Simulation summary

| Formula | Theory | Remark | Result |
|---|---|---|---|
| InxGa1−xSb (x = 0.25)/In0.0625Al0.4375Ga0.5Sb interface on In0.125Al0.875Sb(001) | HSE06 + spin-orbit coupling | - | CBM of In0.0625Al0.4375Ga0.5Sb relative to In0.25Ga0.75Sb 0.494 eV; VBM of In0.25Ga0.75Sb relative to In0.0625Al0.4375Ga0.5Sb 0.188 eV; calculated band gap E_g of In0.25Ga0.75Sb 0.323 eV; calculated band gap E_g of In0.0625Al0.4375Ga0.5Sb 1.00 eV |
| ZnO/CdxZn1−xO (x = 0.0625) interface on Mg0.3125Zn0.6875O(0001) | HSE06 + spin-orbit coupling | - | CBM of Cd0.0625Zn0.9375O relative to ZnO -0.147 eV; calculated band gap E_g of ZnO 2.47 eV; calculated band gap E_g of Cd0.0625Zn0.9375O 2.29 eV |
| InxAl1−xSb (x = 0.125)/GaSb interface on GaSb(001) | HSE06 + spin-orbit coupling | - | CBM of GaSb relative to In0.125Al0.875Sb -0.429 eV; VBM of In0.125Al0.875Sb relative to GaSb -0.334 eV; calculated band gap E_g of In0.125Al0.875Sb 1.35 eV; calculated band gap E_g of GaSb 0.589 eV |
| Si0.21875Ge0.6875Sn0.09375/Ge interface on Ge(001) | HSE06 + spin-orbit coupling | - | CBM of Ge relative to Si0.21875Ge0.6875Sn0.09375 -0.0426 eV; VBM of Si0.21875Ge0.6875Sn0.09375 relative to Ge 0.00519 eV; calculated band gap E_g of Si0.21875Ge0.6875Sn0.09375 0.753 eV; calculated band gap E_g of Ge 0.716 eV |
| Al0.8125Ga0.1875As0.75Sb0.25/Al0.8125Ga0.1875As0.25Sb0.75 interface on InP(001) | HSE06 + spin-orbit coupling | - | CBM of Al0.8125Ga0.1875As0.25Sb0.75 relative to Al0.8125Ga0.1875As0.75Sb0.25 0.161 eV; VBM of Al0.8125Ga0.1875As0.75Sb0.25 relative to Al0.8125Ga0.1875As0.25Sb0.75 -0.395 eV; calculated band gap E_g of Al0.8125Ga0.1875As0.75Sb0.25 1.49 eV; calculated band gap E_g of Al0.8125Ga0.1875As0.25Sb0.75 1.26 eV |
| Si1−xGex (x = 0.375)/Si1−xGex (x = 0.15625) interface on Si(001) | HSE06 + spin-orbit coupling | - | CBM of Si0.84375Ge0.15625 relative to Si0.625Ge0.375 -0.0826 eV; VBM of Si0.625Ge0.375 relative to Si0.84375Ge0.15625 0.227 eV; calculated band gap E_g of Si0.625Ge0.375 0.856 eV; calculated band gap E_g of Si0.84375Ge0.15625 1.00 eV |
| Si/Si0.59375Ge0.40625 on Si0.59375Ge0.40625(001) | HSE06 + spin-orbit coupling | - | CBM of Si0.59375Ge0.40625 relative to Si 0.345 eV; VBM of Si relative to Si0.59375Ge0.40625 -0.221 eV; calculated band gap E_g of Si 0.854 eV; calculated band gap E_g of Si0.59375Ge0.40625 0.978 eV |
| CdS0.875Se0.125/Zn0.4375Cd0.5625S0.6875Te0.3125 on InP(110) | HSE06 + spin-orbit coupling | - | CBM of Zn0.4375Cd0.5625S0.6875Te0.3125 relative to CdS0.875Se0.125 0.293 eV; calculated band gap E_g of CdS0.875Se0.125 1.96 eV |
| GaAs/GaP on GaAs0.875P0.125(001) | HSE06 + spin-orbit coupling | - | CBM of GaP relative to GaAs 0.00557 eV; VBM of GaAs relative to GaP 0.339 eV; calculated band gap E_g of GaAs 1.34 eV; calculated band gap E_g of GaP 1.68 eV |
| KNbO3/KxNa1−xSbO3 (x = 0.5) interface on SrTiO3(001) | a dielectric-dependent hybrid + spin-orbit coupling | this method failed a lab check: barrier for electrons | CBM of K0.5Na0.5SbO3 relative to KNbO3 -0.997 eV |
| InAs1−xSbx (x = 0.875)/InSb interface on InAs0.125Sb0.875(110) | HSE06 + spin-orbit coupling | a layer has next to no gap | CBM of InSb relative to InAs0.125Sb0.875 0.219 eV; VBM of InAs0.125Sb0.875 relative to InSb -0.0898 eV; calculated band gap E_g of InAs0.125Sb0.875 -0.0193 eV; calculated band gap E_g of InSb 0.110 eV |
| β-Al0.5In0.25Ga1.25O3/β-Ga2O3 interface on β-Ga2O3(001) | a dielectric-dependent hybrid + spin-orbit coupling | - | CBM of β-Ga2O3 relative to β-Al0.5In0.25Ga1.25O3 -0.185 eV; calculated band gap E_g of β-Al0.5In0.25Ga1.25O3 5.16 eV; calculated band gap E_g of β-Ga2O3 5.04 eV |
| GaAs/In0.25Al0.5Ga0.25As0.1875P0.8125 interface on In0.25Al0.5Ga0.25As0.1875P0.8125(001) | HSE06 + spin-orbit coupling | - | CBM of In0.25Al0.5Ga0.25As0.1875P0.8125 relative to GaAs 0.0490 eV; VBM of GaAs relative to In0.25Al0.5Ga0.25As0.1875P0.8125 0.684 eV; calculated band gap E_g of GaAs 1.36 eV; calculated band gap E_g of In0.25Al0.5Ga0.25As0.1875P0.8125 2.09 eV |
| Al0.1875Ga0.8125N/AlN on In0.125Al0.875N(10−10) | HSE06 + spin-orbit coupling | - | CBM of AlN relative to Al0.1875Ga0.8125N 0.995 eV; calculated band gap E_g of Al0.1875Ga0.8125N 3.72 eV; calculated band gap E_g of AlN 5.45 eV |
| MgSe/MgS on MgS0.5Se0.5(001) | HSE06 + spin-orbit coupling | - | CBM of MgS relative to MgSe 0.129 eV; VBM of MgSe relative to MgS 0.691 eV; calculated band gap E_g of MgSe 3.54 eV; calculated band gap E_g of MgS 4.36 eV |
| GaAs/In0.1875Ga0.8125As0.25P0.75 interface on GaAs(001) | HSE06 + spin-orbit coupling | - | CBM of In0.1875Ga0.8125As0.25P0.75 relative to GaAs 0.244 eV; VBM of GaAs relative to In0.1875Ga0.8125As0.25P0.75 0.261 eV; calculated band gap E_g of GaAs 1.30 eV; calculated band gap E_g of In0.1875Ga0.8125As0.25P0.75 1.81 eV |
| Al0.4375Ga0.5625As0.25Sb0.75/InAs1−xSbx (x = 0.1875) interface on InAs(001) | HSE06 + spin-orbit coupling | - | CBM of InAs0.8125Sb0.1875 relative to Al0.4375Ga0.5625As0.25Sb0.75 -1.06 eV; VBM of Al0.4375Ga0.5625As0.25Sb0.75 relative to InAs0.8125Sb0.1875 0.130 eV; calculated band gap E_g of Al0.4375Ga0.5625As0.25Sb0.75 1.04 eV; calculated band gap E_g of InAs0.8125Sb0.1875 0.112 eV |
| InxAl1−xP (x = 0.3125)/Al0.8125Ga0.1875As0.75P0.25 interface on Al0.75Ga0.25As(001) | HSE06 + spin-orbit coupling | - | CBM of Al0.8125Ga0.1875As0.75P0.25 relative to In0.3125Al0.6875P 0.113 eV; VBM of In0.3125Al0.6875P relative to Al0.8125Ga0.1875As0.75P0.25 -0.264 eV; calculated band gap E_g of In0.3125Al0.6875P 2.07 eV; calculated band gap E_g of Al0.8125Ga0.1875As0.75P0.25 1.92 eV |
| In0.25Al0.5625Ga0.1875As/GaAs0.5625Sb0.4375 on GaAs(001) | HSE06 + spin-orbit coupling | - | CBM of GaAs0.5625Sb0.4375 relative to In0.25Al0.5625Ga0.1875As -0.103 eV; VBM of In0.25Al0.5625Ga0.1875As relative to GaAs0.5625Sb0.4375 -0.810 eV; calculated band gap E_g of In0.25Al0.5625Ga0.1875As 1.78 eV; calculated band gap E_g of GaAs0.5625Sb0.4375 0.866 eV |
| Si1−xGex (x = 0.5)/Si1−xGex (x = 0.75) interface on Si0.5Ge0.5(001) | HSE06 + spin-orbit coupling | - | CBM of Si0.25Ge0.75 relative to Si0.5Ge0.5 0.147 eV; VBM of Si0.5Ge0.5 relative to Si0.25Ge0.75 -0.267 eV; calculated band gap E_g of Si0.5Ge0.5 0.968 eV; calculated band gap E_g of Si0.25Ge0.75 0.848 eV |
| ZnxCd1−xSe (x = 0.1875)/Cd0.5Mg0.5S0.5Se0.5 interface on InP(001) | HSE06 + spin-orbit coupling | - | CBM of Cd0.5Mg0.5S0.5Se0.5 relative to Zn0.1875Cd0.8125Se 0.524 eV; VBM of Zn0.1875Cd0.8125Se relative to Cd0.5Mg0.5S0.5Se0.5 0.671 eV; calculated band gap E_g of Zn0.1875Cd0.8125Se 1.46 eV; calculated band gap E_g of Cd0.5Mg0.5S0.5Se0.5 2.65 eV |
| Cd0.5Mg0.5Te/MgTe on Hg0.25Mg0.75Te(001) | HSE06 + spin-orbit coupling | - | CBM of MgTe relative to Cd0.5Mg0.5Te 0.544 eV; VBM of Cd0.5Mg0.5Te relative to MgTe 0.357 eV; calculated band gap E_g of Cd0.5Mg0.5Te 2.09 eV; calculated band gap E_g of MgTe 2.99 eV |
| β-(AlxGa1−x)2O3 (x = 0.625)/β-(AlxGa1−x)2O3 (x = 0.125) interface on β-Al1.25Ga0.75O3(001) | a dielectric-dependent hybrid + spin-orbit coupling | - | CBM of β-Al0.25Ga1.75O3 relative to β-Al1.25Ga0.75O3 -1.03 eV; calculated band gap E_g of β-Al1.25Ga0.75O3 6.70 eV; calculated band gap E_g of β-Al0.25Ga1.75O3 5.49 eV |
| In0.1875Al0.8125N/GaN on GaN(0001) | HSE06 + spin-orbit coupling | - | CBM of GaN relative to In0.1875Al0.8125N -0.311 eV; calculated band gap E_g of GaN 3.22 eV |
| GaSb/InP interface on InAs0.5P0.5(001) | HSE06 + spin-orbit coupling | - | CBM of InP relative to GaSb -0.530 eV; VBM of GaSb relative to InP 1.04 eV; calculated band gap E_g of GaSb 0.688 eV; calculated band gap E_g of InP 1.20 eV |
| In0.3125Ga0.6875As0.375P0.625/Ge1−xSnx (x = 0.125) interface on Ge(110) | HSE06 + spin-orbit coupling | this method failed a lab check: barrier for electrons | CBM of Ge0.875Sn0.125 relative to In0.3125Ga0.6875As0.375P0.625 -0.282 eV |
| ZnxMg1−xS (x = 0.6875)/Zn0.8125Cd0.1875S0.75Se0.25 interface on Zn0.6875Mg0.3125S(001) | HSE06 + spin-orbit coupling | - | CBM of Zn0.8125Cd0.1875S0.75Se0.25 relative to Zn0.6875Mg0.3125S -0.364 eV; VBM of Zn0.6875Mg0.3125S relative to Zn0.8125Cd0.1875S0.75Se0.25 -0.583 eV; calculated band gap E_g of Zn0.6875Mg0.3125S 3.62 eV; calculated band gap E_g of Zn0.8125Cd0.1875S0.75Se0.25 2.67 eV |
| CdS/ZnxCd1−xSe (x = 0.5) interface on InP(110) | HSE06 + spin-orbit coupling | - | CBM of Zn0.5Cd0.5Se relative to CdS 0.188 eV; VBM of CdS relative to Zn0.5Cd0.5Se -0.527 eV; calculated band gap E_g of CdS 2.09 eV; calculated band gap E_g of Zn0.5Cd0.5Se 1.75 eV |
| Si0.90625Sn0.09375/Si on Ge(001) | HSE06 + spin-orbit coupling | - | CBM of Si relative to Si0.90625Sn0.09375 -0.198 eV; VBM of Si0.90625Sn0.09375 relative to Si 0.105 eV; calculated band gap E_g of Si 0.469 eV |
| ZnSe1−xTex (x = 0.3125)/HgxMg1−xS (x = 0.0625) interface on ZnSe(001) | HSE06 + spin-orbit coupling | - | CBM of Hg0.0625Mg0.9375S relative to ZnSe0.6875Te0.3125 0.0444 eV; VBM of ZnSe0.6875Te0.3125 relative to Hg0.0625Mg0.9375S 1.93 eV; calculated band gap E_g of ZnSe0.6875Te0.3125 1.83 eV; calculated band gap E_g of Hg0.0625Mg0.9375S 3.81 eV |
| AlN/AlxGa1−xN (x = 0.4375) interface on AlN(0001) | HSE06 + spin-orbit coupling | - | CBM of Al0.4375Ga0.5625N relative to AlN -0.895 eV; calculated band gap E_g of AlN 5.64 eV; calculated band gap E_g of Al0.4375Ga0.5625N 4.26 eV |
| InxGa1−xP (x = 0.1875)/In0.4375Ga0.5625As0.6875P0.3125 interface on GaAs(001) | HSE06 + spin-orbit coupling | - | CBM of In0.4375Ga0.5625As0.6875P0.3125 relative to In0.1875Ga0.8125P -0.347 eV; VBM of In0.1875Ga0.8125P relative to In0.4375Ga0.5625As0.6875P0.3125 -0.364 eV; calculated band gap E_g of In0.1875Ga0.8125P 1.85 eV; calculated band gap E_g of In0.4375Ga0.5625As0.6875P0.3125 1.14 eV |